Q: What does SevenNet-0 (machine-learned potential) give for L12 Ni₃Pt [#221]?
A: The lowest optical phonon at the zone centre (negative if imaginary) is 126.5 cm⁻¹.